Calculated properties

α-quartz (SiO₂) (0001) with 9.7 geminal SiOH/nm², 9.7 OH/nm² replaced by Cl, recoil ejection of OSiCl3 from the surface, kick along the outward normal to the group OSiCl3 as a whole, which has 1 O-Si bond to the surface and whose O lies 2.95 Å below the highest atom, 1.44 nm² cell at 0 K, one trajectory after a recoil of 21.11 eV
functional: r²SCAN molecular dynamics
peak restoring force F_max on OSiCl₃: 7.48 eV/Å
outward z-displacement of OSiCl₃ at the point of maximum force: 1.61 angstrom
OSiCl₃ exit angle relative to the normal as it clears the surface: 20 degrees
lateral KE of the ejected OSiCl₃ as it comes clear: 0.52 eV
KE_rot + KE_vib of OSiCl₃ as it clears the surface: 2.33 eV
slab kinetic energy as OSiCl₃ clears the surface: 3.61 eV